Simulation summary

1. CuSbBr4 (P2/m), at 4 GPa: LDA calculated minimum direct band gap 1.018 eV
2. Ba2 O6 Ta1 Ti1 (P4/mmm): MACE-MPA-0 (machine-learned potential) lowest zone-centre optic mode frequency (negative when imaginary) -87.29 1/cm